Q: What does LDA give for hexagonal-diamond germanium (space group P6₃/mmc) (1.5 GPa)?
A: The enthalpy relative to the diamond structure is 14.10 meV/atom.